First-principles data

Crystal, Space group, Case, Method, Remark, Indium-115 isotropic HFC constant [MHz], ¹¹⁵In anisotropic HF coupling A_aniso (A∥ = A_iso + 2A_aniso) [MHz]
bixbyite In2O3, Ia-3, "C on O's site next to F on O's site, charge 0, spin 1/2, about C1 symmetry, nucleus: In with 1 C at 2.11 Å and 4 O at 2.14 to 2.28 Å, 2.11 Å from the atom with the most spin", PBEsol on HSE06 geometries, this charge is never the stable one; the isotropic part lacks core polarization, -221, 8.86